Crystal; Space group; Case; Method; Remark; A_iso(²⁹Si) [MHz]; Axial spin-dipolar term b of the ²⁹Si A-tensor (A∥ = a_iso + 2b) [MHz]
beta-trisilicon tetranitride; -; Tc atom occupying a Si lattice site, charge 0, spin 1/2, about Cs symmetry, nucleus: Si with 4 N at 1.71 to 1.75 Å, 3.27 Å from the atom with the most spin, mean of 2 alike; PBEsol on HSE06 geometries; the isotropic part lacks core polarization; -27.9; -1.78
diamond cubic Si; Fd-3m; Au on Si's site next to S on Si's site, charge 0, spin 1/2, about Cs symmetry, nucleus: Si with 4 Si at 2.36 to 2.37 Å, 3.8 Å from the atom with the most spin, mean of 2 alike; PBEsol on HSE06 geometries; the isotropic part lacks core polarization; -19.7; -3.32
zinc-blende Si0.5Ge0.5; #216; vanadium at an interstitial site, an ordered alloy, charge 0, spin 1/2, about C3v symmetry, nucleus: Si with 4 Ge at 2.39 to 2.40 Å, 4.6 Å from the atom with the most spin, mean of 6 alike; PBEsol on HSE06 geometries; "the ground state is unsure; the isotropic part lacks core polarization"; 6.59; 0.21
4H-carborundum; #186; P atom occupying a C lattice site paired with a Cl atom occupying a C lattice site, 4H polytype, charge -1, spin 1/2, on the hexagonal site of C and the quasi-cubic site of C, about C1 symmetry, nucleus: Si with 4 C at 1.88 to 1.89 Å, 2.68 Å from the atom with the most spin; DD-PBE0 on HSE06 geometries; "probably depends on the cell's size; rough, as it's sensitive to the k-mesh; the isotropic part lacks core polarization"; -38.8; -1.79
hafnium(IV) silicate (HfSiO4); #141; F atom occupying an O lattice site paired with a B atom occupying a Si lattice site, charge +1, spin 1/2, about Cs symmetry, nucleus: Si with 4 O at 1.62 to 1.63 Å, 3.2 Å from the atom with the most spin; DD-PBE0 on HSE06 geometries; the isotropic part lacks core polarization; 1.30; -0.35
alpha-quartz silicon(IV) oxide; -; Na at an interstitial site paired with a C atom occupying an O lattice site, charge 0, spin 1/2, about C1 symmetry, nucleus: Si with 3 O at 1.61 to 1.64 Å and 1 C at 1.82 Å, 1.82 Å from the atom with the most spin; DD-PBE0 on HSE06 geometries; the isotropic part lacks core polarization; 47.1; -1.59